[binary-encounter-Bethe (BEB) theory on G0W0 levels//ωB97X-D3(BJ)] gaseous Nb(NEt2)3, name: tris(diethylamido)niobium (remark: not checked against measurements): electron collisional ionisation rate coefficient in a Maxwellian plasma with kT_e = 2 eV = 3.7e-15 m³/s, electron collisional ionisation rate coefficient in a Maxwellian plasma with kT_e = 3 eV = 1.8e-14 m³/s, electron collisional ionisation rate coefficient in a Maxwellian plasma with kT_e = 5 eV = 8.9e-14 m³/s, electron collisional ionisation rate coefficient in a Maxwellian plasma with kT_e = 10 eV = 4e-13 m³/s
[PBEsol on r2SCAN geometries] added Li atom in a-GeS₂, charge q = 0, average of all cells (remark: not checked against measurements; a learned potential made the glass; charge or spin leaves the guest in some cells; the guest binds to a flaw of the glass in some cells; the glass settles at the lowest site, which raises the barrier): barrier for 10 Å migration out of its deepest site = 0.58 eV
[RPBE] single zirconium adatom at an A-type step, with its square microfacet, on Rh(111) (remark: the same calculation in r2SCAN+rVV10 missed its lab check on metal adatoms): adatom adsorption energy at the lower step edge, referenced to the isolated atom (negative if bound) = -7.869 eV
[r2SCAN+rVV10] SiO2 on Si0.75Ge0.25(110) strained to Si, Si dangling bond (backed by three Si, a centre of the Pb family) near the interface, 0.7 Å into the Si0.75Ge0.25 from interface 2, total charge 0, reaction: Si-H + H2O → Si-OH + H2 (remark: one path at one site in one model; the bonds that change differ from those named; the reactants have a lower arrangement; not checked against measurements): E_TS − E_IS = 1.22 eV
[HSE06 ΔSCF] o-Hf₀.₅Zr₀.₅O₂(100) on a-SiO₂, Zr atom (bonded to 7 O at 2.01 to 2.63 Å; 2.5 Å from the defect's centre; 1.5 Å into the orthorhombic Hf0.5Zr0.5O2 from the interface) at an O vacancy with added N (charge +3; spin moment 2 μB; 0.1 Å into the orthorhombic Hf0.5Zr0.5O2 from the interface) in a stack (remark: atoms' shifts narrowly missed their lab check; one small model of the interface; the alloy is an ordered stand-in; the mean of any spin-split line; includes a wider rearrangement of the stack; atoms move off their sites): Zr 3d core-level shift relative to the same atom in the defect-free structure = 0.75 eV
[transition-state theory on r2SCAN+rVV10] GeSe₂ in non-crystalline form, one CO2 molecule, bottleneck geometry for a single cell: centre to nearest atom of the empty glass 2.13 Å, shortest guest–glass separation O···Se 2.97 Å (remark: not checked against measurements; a learned potential made the glass; uncertain by an order of magnitude or more; a real film may be far more permeable): log10 permeability coefficient (mol m⁻¹ s⁻¹ Pa⁻¹) for that cell at 200 °C, dilute gas = -18.7, log10 permeability coefficient (mol m⁻¹ s⁻¹ Pa⁻¹) for that cell at 400 °C, dilute gas = -17.6
[r2SCAN on r2SCAN+rVV10 geometries] pristine Ta(110), intact adsorbed HfCp(NMe2)3, adsorbed at a surface density of 0.81 × 10¹⁴ per cm² (remark: partly dissociated, with a bond stretched by over 18%): work function after adsorption = 3.09 eV
[DFT (PBEsol)] B diffusion along the coincidence interface of Ru(0001) with Si-terminated 3C-SiC(111), domain-matched at 4:3 surface unit cells, 30° twist, SiC carrying strains of 1.4% and 1.4% (remark: the same calculation in r2SCAN missed its lab check; an idealized interface): ΔE_seg (reference: most stable solute site in bulk Ru, negative = segregation favored) = -1.56 eV
[DFT (PBEsol)] In diffusion along the Σ7 (21-30)[0001] symmetric tilt grain boundary in hcp Ru (remark: the same calculation in r2SCAN missed its lab check; may depend on the cell's width): E_m of the In–vacancy complex on Ru sites, ∥ [4-510] = 3.78 eV, E_m^[4-510] (In interstitial/interstitialcy) = 4.45 eV
[PBEsol on HSE06 geometries] 4H-SiC (P6₃mc), Ca_Si center, 4H polytype, charge -1, spin 1/2, on the quasi-cubic site of Si, about Cs symmetry, nucleus: C with 3 Si at 1.84 to 1.86 Å and 1 Ca at 2.23 Å, with the most spin: isotropic HFCC for ¹³C = 42.1 MHz, dipolar part of the ¹³C hyperfine interaction, (A∥ − A_iso)/2 = 42.3 MHz, ∫(ρ↑ − ρ↓) dV over the atom's Voronoi cell = 0.448 electrons
[r2SCAN+rVV10] polar orthorhombic (Pca21) Hf0.5Zr0.5O2 with Al on 3.12% of the cation sites and H on 1.56% of the anion sites, stress-free, one quasi-random Zr16Hf15AlO63H cell (remark: not checked against measurements): ⟨ε_∞⟩ = 4.88
[DD-PBE0 on HSE06 geometries] AlN, Ir_Al center, charge +1, spin 1/2, about C1 symmetry, nucleus: N with 3 Al at 1.87 to 1.92 Å and 1 Ir at 1.97 Å, 1.97 Å from the atom with the most spin (remark: the sign means little, as η is near 1): ¹⁴N NQCC = 1.69 MHz
[LAK ΔSCF on r2SCAN geometries] amorphous InGaZnO_x (In/Ga/Zn molar ratio 4/1/1), Ga atom (neighbours O at 1.83, 1.89 and 1.91 Å; H at 1.60 Å; nearest metal Zn at 2.84 Å; 1.6 Å from the defect) at interstitial H (charge -1; as H on metal; nearest metals Ga at 1.6 Å, Zn at 1.8 Å, In at 2.5 Å, Zn at 2.7 Å and Ga at 3.1 Å) (remark: not checked against measurements; a learned potential made the glass; usually not the lowest form at this charge; includes a lasting rearrangement of the glass; without the cell's charged background, about 0.2 eV higher per unit of positive charge): Ga 2p XPS binding energy shift vs. the mean over Ga atoms in the defect-free film = -0.04 eV
[r2SCAN with HSE06 band edges] t-HfO₂, Cd_Hf center, at the chemical-potential limit giving the lowest formation energy, Δμ(Cd) = -1.47 eV, Δμ(Hf) = -9.07 eV (elemental references) (remark: not checked against measurements): energy of formation for net charge 0 with the electron chemical potential at the VBM = 2.97 eV, energy of formation for net charge -1 with the electron chemical potential at the VBM = 4.89 eV, energy of formation for net charge -2 with the electron chemical potential at the VBM = 5.82 eV
[HISS] interstitial hydrogen close to the interface of SiO₂ with the (11-20) face of 4H-SiC, 0.1 Å inside a-SiO₂ from interface 1, coordinated by 1 C (q = +1) or 2 Si (q = -1) (remark: one site in one model; shallow levels aren't counted; its depth differs with its charge): lowest-formation-energy charge state with the Fermi level at the valence band edge of 4H-SiC = 1 e, equilibrium defect charge with E_F aligned to the bottom of the conduction band of 4H-SiC = -1 e
[ωB97X-D3(BJ)] gas-phase oxidative-addition pathway from IrCl(CO)₃ + CH₃OH to IrH(CH₃O)Cl(CO)₃: O–H distance in the product (broken bond) = 2.58 Å, Mayer bond order of the broken O-H bond in the product = 0.00, length of the new iridium–oxygen bond in the reaction product = 2.01 Å, Mayer's bond order for the new iridium-oxygen bond in the reaction product = 0.68, length of the new iridium–hydrogen bond in the reaction product = 1.59 Å, Mayer's bond order for the new iridium-hydrogen bond in the reaction product = 0.84
[RPBE + harmonic transition-state theory on rescaled rev-vdW-DF2 geometries and vibrations] inward migration of fluorine at the Ni/Si-terminated (010) surface of NiSi, b < a < c, F coverage 1.7 nm⁻², from the lowest-energy adsorption site to the lowest-energy site at depth ≤ 2.15 Å (remark: not checked against measurements; rough, as the saddle is mainly a motion of other atoms; the saddle leads to a state with a displaced host atom): log₁₀(k/s⁻¹) at 200 °C = -30.4, log₁₀(k/s⁻¹) at 300 °C = -22.9, log₁₀(k/s⁻¹) at 400 °C = -17.6
[HSE06 (partly with r2SCAN force constants) + T-matrix and Boltzmann transport] zinc-blende BP (F-43m), La on B's site, charge +1, 1 unpaired electron, La relaxed off the site, no free-carrier scattering, 1e20 defects/cm³, 300 K, relaxation-time approximation (remark: the same calculation in r2SCAN missed its lab check on dopants that give free carriers; leaves out scattering by the defect's spin or reorientation; rough, as its electronic state depends on the k-points): cut-off frequency below which phonon modes account for 50% of the lattice heat conduction = 6.6 THz, MFP at the 50% point of the phonon thermal conductivity accumulation function = 56 nm
[HSE06 hybrid DFT] cubic diamond (C), Co_C center, charge -2, spin 3/2, about Td symmetry, nucleus: C with 4 C at 1.49 to 1.56 Å, 2.56 Å from the atom with the most spin, mean of 12 alike: isotropic HFCC for ¹³C = 0.37 MHz, dipolar part of the ¹³C hyperfine interaction, (A∥ − A_iso)/2 = 0.85 MHz, ∫(ρ↑ − ρ↓) dV over the atom's Voronoi cell = 0.012 electrons, local p-channel spin population (PAW-sphere projection) = -0.002 electrons
[HSE06 hybrid DFT] sapphire (Al₂O₃), Ge_Al–La_Al complex, charge 0, spin 1/2, about C1 symmetry, nucleus: Al with 6 O at 1.80 to 2.01 Å, 3.03 Å from the atom with the most spin (remark: this charge is never the stable one; the isotropic part lacks core polarization): ²⁷Al principal hyperfine constant A_ii (smallest in magnitude) = -3.06 MHz, intermediate-magnitude principal value of the ²⁷Al hyperfine tensor = -4.31 MHz, principal ²⁷Al hyperfine coupling of largest magnitude = -4.65 MHz
[transition-state theory on RPBE//r2SCAN+rVV10] amorphous InGaZnO₄ with a surface OH density of 6.9 nm⁻², reaction OH* + EtSH → SEt* + H2O (surface group's replacement), cell area 1.16 nm² (remark: not checked against measurements; one patch of a glass that a learned potential made): base-10 logarithm of the forward reaction rate (s⁻¹ per vacant site) for the gaseous reactant at 1 Torr and 200 °C = -8.9, base-10 logarithm of the forward reaction rate (s⁻¹ per vacant site) for the gaseous reactant at 1 Torr and 300 °C = -7.3, base-10 logarithm of the forward reaction rate (s⁻¹ per vacant site) for the gaseous reactant at 1 Torr and 400 °C = -6.1
[r2SCAN meta-GGA] amorphous InGaZnO_x (In/Ga/Zn molar ratio 2/1/3), Zn atom (bonded to 4 O; 3.13 Å from the defect) at an O vacancy holding one H (charge -1; as H on metal; the missing O was bonded to 1 In, 1 Ga and 1 Zn; nearest metals Zn at 1.7 Å, Ga at 1.7 Å, In at 2.3 Å, In at 2.8 Å and Zn at 3.2 Å) (remark: such values missed their lab check; a learned potential made the glass; it may ionize in a larger cell; metals trap two of the electrons, and in HSE06 such forms are almost never as stable as charge +1): ⁶⁷Zn NMR quadrupolar coupling parameter C_Q = 28.4 MHz, EFG asymmetry parameter η = 0.43
[RPBE] Rh2Si (Pnma), Co2Si-type structure, axes b < a < c, in tension along [010], other stresses relaxed (remark: the same calculation in r2SCAN missed its lab check; in r2SCAN an instability sets in before the peak): tensile σ_ideal (first true-stress peak) = 18.5 GPa
[r2SCAN+rVV10] clean RuAl(110) surface with an adsorbed Pd_3 cluster, lowest-lying isomer found, unreacted with the support (remark: this method missed its lab check; the program warned about an electronic state; the slab's magnetism may be an artefact): energy gain per atom on clustering of isolated adatoms (positive if clustering is favorable) = 0.08 eV, energy required to detach a single atom from the cluster onto the bare surface as an isolated adatom = 0.15 eV, E_b/n relative to isolated gas-phase atoms (positive = bound) = 4.38 eV